First-principles data

r2SCAN+rVV10 run on LaIn2 intermetallic [Imma] finished: formation energy from the elements = -0.68 eV atom⁻¹
r2SCAN meta-GGA run on Ba3PbAlF5 (barium lead aluminum fluoride) [R-3m] finished: formation energy from the elements = -3.17 eV atom⁻¹
r2SCAN meta-GGA run on CaCuAs (calcium copper arsenide) [P4/nmm] finished: formation energy from the elements = -0.85 eV atom⁻¹
r2SCAN meta-GGA run on DyPdTl intermetallic [P-62m] finished: formation energy from the elements = -0.74 eV atom⁻¹
DFT (PBE) run on LiIr3 intermetallic [Imm2] finished: formation energy from the elements = -0.18 eV atom⁻¹
r2SCAN+U run on Na2FeO4 (sodium iron oxide) [Cmcm] finished: formation energy from the elements = -1.31 eV atom⁻¹ [expt.: Na2FeO4 (phase not stated): formation enthalpy -251 kcal/mol]
r2SCAN meta-GGA run on Ca6Cu16Al7 [Fm-3m] finished: formation energy from the elements = -0.24 eV atom⁻¹
r2SCAN meta-GGA run on CaCuAl2 [Cmcm] finished: formation energy from the elements = -0.30 eV atom⁻¹
optB86b-vdW run on Nb2Se (niobium selenide) [P4/nmm] finished: formation energy from the elements = -0.54 eV atom⁻¹
r2SCAN+rVV10 run on Be1 Cd1 Se4 Si1 [I-4] finished: formation energy from the elements = -0.62 eV atom⁻¹
r2SCAN meta-GGA run on PrPaO4 [P4/mmm] finished: formation energy from the elements = -3.92 eV atom⁻¹
r2SCAN+rVV10 run on Ba3ZrTi2O9 (barium zirconium titanium oxide) [Cm] finished: formation energy from the elements = -3.54 eV atom⁻¹
r2SCAN meta-GGA run on CaRhSi (calcium rhodium silicide) [P4/nmm] finished: formation energy from the elements = -0.89 eV atom⁻¹
r2SCAN+rVV10 run on Cd2 Ge1 O4 [Pna2_1] finished: formation energy from the elements = -1.59 eV atom⁻¹
DFT (PBE) run on Th3Ni4 intermetallic [Immm] finished: formation energy from the elements = -0.46 eV atom⁻¹
r2SCAN+rVV10 run on Gd2TeS2 [Immm] finished: formation energy from the elements = -2.11 eV atom⁻¹
r2SCAN meta-GGA run on CaRuF6 (calcium ruthenium fluoride) [R-3] finished: formation energy from the elements = -2.84 eV atom⁻¹
DFT (PBE) run on Th2ZrNi4 [Immm] finished: formation energy from the elements = -0.36 eV atom⁻¹
r2SCAN meta-GGA run on wolframite-type GaTaO4 [P2/c] finished: formation energy from the elements = -2.69 eV atom⁻¹
r2SCAN+rVV10 run on Ba2Ag6S5 [P-1] finished: formation energy from the elements = -0.82 eV atom⁻¹
r2SCAN meta-GGA run on ZrIrSn intermetallic [P-62m] finished: formation energy from the elements = -0.81 eV atom⁻¹
r2SCAN meta-GGA run on ErPtIn [P-62m] finished: formation energy from the elements = -1.14 eV atom⁻¹
r2SCAN meta-GGA run on La2 O2 Sb1 [Cmce] finished: formation energy from the elements = -2.97 eV atom⁻¹
r2SCAN meta-GGA run on Eu2 I1 O2 [P-3m1] finished: formation energy from the elements = -2.88 eV atom⁻¹